Simulation summary

| Formula | System | Functional | Remark | XPS chemical shift of Zr 3d5/2 from the substrate component [eV] |
|---|---|---|---|---|
| OH-terminated m-ZrO2(-111) (4.5 bridging OH nm⁻²) | surface Zr atom (bonded to 6 O, and to S of the adsorbate; 1.6 Å below the adsorbate-free surface's top heavy atom) beside intact adsorbed H2S, coverage 0.75 per nm² | PBEsol ΔSCF on r²SCAN+rVV10 geometries | its lab check passed, but had no case like this; at best metastable, as a reacted form is lower; less sure for a transition metal in a compound | -0.23 |